## Bi2O2S (P-3m1)
r2SCAN meta-GGA results
formation energy: -1.0 eV per atom

## hexagonal BaIn$_2$Sn$_3$ (No. 191)
r2SCAN meta-GGA results
formation energy: -0.2 eV per atom

## tetragonal CoNi (No. 141)
r2SCAN meta-GGA results
formation energy: 0.0 eV per atom

## orthorhombic La$_6$AsP$_4$ (No. 63)
r2SCAN+rVV10 results
formation energy: -1.7 eV per atom

## triclinic Li$_2$Mn$_3$F$_8$ (No. 2)
r2SCAN+U results
formation energy: -3.0 eV per atom

## tetragonal Pd$_{15}$Bi$_4$Sb (No. 123)
r2SCAN meta-GGA results
formation energy: -0.2 eV per atom

## triclinic Li$_2$AgPuBr$_8$ (No. 2)
r2SCAN+U results
formation energy: -1.3 eV per atom

## tetragonal Sc$_4$RhZn$_3$ (No. 123)
r2SCAN meta-GGA results
formation energy: -0.6 eV per atom